At the HSE06 hybrid DFT level, interstitial Pd in HfZrO4 (P-1) (an ordered alloy) shows a nearest-neighbour Pd–O distance, charge state +3 of 1.96 Å, a nearest-neighbour Pd–O distance, charge state +2 of 1.98 Å, a nearest-neighbour Pd–O distance, charge state +1 of 2.12 Å, a nearest-neighbour Pd–O distance, charge state 0 of 2.07 Å and a nearest-neighbour Pd–O distance, charge state -2 of 2.12 Å.